| compound | case | method | result |
|---|---|---|---|
| clean copper (100) surface | reaction NH3 → NH2* + H* (dissociative adsorption), 1.01 nm² slab cell | r2SCAN+rVV10 | R(H-N) in the transition-state geometry, bond broken 1.53 Å; lower limit of the transition-state imaginary frequency 1197 cm^-1 |
| H-terminated Si(100)-(2×1) with one H per dimer atom | reaction Si-H* + Ga(NMe2)3 → Si-Ga(NMe2)2* + HNMe2 (ligand exchange on a hydrogen-ended surface), periodic cell with a 1.18 nm² cross section | r2SCAN+rVV10 | TS bond length of the new H-N bond 1.28 Å; TS bond length of the new Ga-Si bond 3.80 Å; saddle-point distance R(Si···H) of the bond broken in the reaction 1.86 Å; saddle-point distance R(Ga···N) of the bond broken in the reaction 1.91 Å; lower limit of the transition-state imaginary vibrational frequency 835 cm^-1 |